First-principles data

Task: estimate the HSE06 result for the point defect Mn_Ti in rutile (TiO2) (remark: this charge state isn't settled).
Answer: nearest-neighbor Mn-O distance (charge state +3) 1.84 angstrom, Δr(Mn) from the lattice site, q = +3 0.07 angstrom, nearest-neighbor Mn-O distance (charge state +2) 1.87 angstrom, Δr(Mn) from the lattice site, q = +2 0.01 angstrom, nearest-neighbor Mn-O distance (charge state 0) 1.90 angstrom and Δr(Mn) from the lattice site, q = 0 0.00 angstrom

Q: What does r2SCAN ΔSCF on r2SCAN+rVV10 geometries give for a C atom (in C6H18N3Ti; bonded to 3 H and N; one of 6 alike) of the adsorbed product of the step Si-H* + Ti(NMe2)4 → Si-Ti(NMe2)3* + HNMe2 on 2×1-reconstructed Si(100) slab with both atoms of every dimer singly H-terminated (coverage 0.85 × 10¹⁴ cm⁻²) (remark: not checked against measurements; the product may have lower forms)?
A: The shift in carbon 1s binding energy from that of carbon bonded to 3 H and N in gaseous tetrakis(dimethylamino)titanium is 0.06 eV, the initial-state part of the C 1s shift (relative to C bonded to 3 H and N in gaseous Ti(NMe2)4) is 1.08 eV and the final-state (screening) part of the C 1s shift (relative to C bonded to 3 H and N in gaseous Ti(NMe2)4) is -1.02 eV.

Task: estimate the ωB97M-V//ωB97X-D3(BJ) result for the gas-phase ion-pair formation e⁻ + Co(C2Me2)(CO)(NO) → Co(C2Me2)(CO)⁺ + NO⁻ + e⁻ (C2Me2: 2-butyne) (remark: not checked against measurements; spin-contaminated).
Answer: thermochemical threshold at 0 K 7.65 eV

Q: What does HSE06 on r2SCAN geometries give for an O atom (bonded to 3 In; 3.34 Å from the defect) at an O vacancy (charge 0; the missing O was bonded to 1 In, 1 Ga and 2 Zn; nearest metals Zn at 1.6 Å, Zn at 1.7 Å, In at 2.1 Å, Ga at 2.9 Å and Ga at 3.7 Å) in amorphous In-Ga-Zn-O (In:Ga:Zn = 1:1:2) (remark: such values missed their lab check; a learned potential made the glass; includes a lasting rearrangement of the glass)?
A: The ¹⁷O quadrupolar coupling constant C_Q is 3.57 MHz.

Q: What does HSE06 on r2SCAN geometries give for an O atom (bonded to 3 In and 1 Zn at 2.01 to 2.22 Å) in amorphous In-Ga-Zn-O (In:Ga:Zn = 5:1:3) (quenched, defect-free, sample ID 3) (remark: such values missed their lab check; a learned potential made the glass)?
A: The ¹⁷O quadrupolar coupling constant C_Q is 1.77 MHz.

Task: estimate the DD-PBE0 on HSE06 geometries result for a nearest-neighbor Al_Si–Cu_i pair in low quartz (SiO2) (charge +1, spin 1/2, about C1 symmetry, nucleus: Al with 4 O at 1.67 to 1.81 Å, part of the defect, 2.73 Å from the atom with the most spin) (remark: the isotropic part lacks core polarization).
Answer: ²⁷Al isotropic hyperfine coupling constant -3.50 MHz and axial part b of the aluminum-27 hyperfine interaction (A∥ = A_iso + 2b) 0.87 MHz

Task: estimate the rev-vdW-DF2//r2SCAN+rVV10 result for NH adsorbed on the hydroxylated α-Al2O3 (0001) surface (15.3 bridging OH nm⁻²) (0.73 intact molecules per nm²) (remark: not checked against measurements; at best metastable, as a reacted form is lower in r2SCAN+rVV10).
Answer: binding energy to the surface (negative if bound) -0.86 eV

Q: What does transition-state theory with Eckart tunneling on CCSD(T)//ωB97X-D3(BJ) give for the gas-phase oxidative addition RhCp(CO) + H2O → RhHCp(OH)(CO) (remark: the same calculation in ωB97M-V missed its lab check on rates; may be far slower at low pressure; its basis overbinds saddles with such heavy atoms, so the barrier is probably too low)?
A: The log₁₀ of the second-order rate constant (cm³ molecule⁻¹ s⁻¹) in the infinite-pressure limit at 100 °C is -15.1, the log₁₀ of the second-order rate constant (cm³ molecule⁻¹ s⁻¹) in the infinite-pressure limit at 200 °C is -14.9, the log₁₀ of the second-order rate constant (cm³ molecule⁻¹ s⁻¹) in the infinite-pressure limit at 300 °C is -14.7 and the log₁₀ of the second-order rate constant (cm³ molecule⁻¹ s⁻¹) in the infinite-pressure limit at 400 °C is -14.5.

Task: estimate the r2SCAN+rVV10 result for a bilayer of MoSSe (S-Mo-Se from the bottom) sliding from AbA BaB to AbA CbC stacking (stacking listed bottom to top, anions in uppercase) (remark: not checked against measurements).
Answer: magnitude of the electrostatic potential step across a lone MoSSe layer on this lattice 0.741 V, change in the electrostatic potential jump, upper minus lower vacuum -18.3 mV, out-of-plane 2D switchable polarisation (magnitude of ΔP_z/2) 0.081 pC/m, interlayer binding energy (BE) for the stacking sequence AbA BaB 21.81 meV/Å², interlayer sliding barrier starting from the AbA BaB configuration 22.44 meV per unit cell and sliding energy barrier per unit area from AbA BaB stacking 2.475 meV/Å²

Task: estimate the LDA result for Sc-doped antipolar orthorhombic Pbca ZrO2 with 12.5% Sc on the cation sites and 3.12% charge-compensating O vacancies on the O sites (relaxed lattice parameters and positions (zero stress), one Zr28Sc4O62 SQS, no configurational averaging) (remark: not checked against measurements).
Answer: shortest lattice parameter of the pseudocubic cell 4.997 angstrom, median of the three pseudocubic lattice parameters 5.057 angstrom and maximum pseudocubic lattice parameter 5.163 angstrom

Q: What does B2GP-PLYP-D3(BJ)//ωB97X-D3(BJ) give for the gas-phase dissociative electron attachment e⁻ + Nb(NtBu)H3 → NbH3⁻ + NtBu (remark: not checked against measurements; the double hybrid and the other functionals disagree)?
A: The thermochemical threshold at 0 K is 5.13 eV.

Task: estimate the r2SCAN + SOC result for LuPd2Si (Pnma) (r2SCAN structure, axes c < b < a).
Answer: specific Sharvin conductance, (111) plane 0.244 ×10¹⁵ S/m²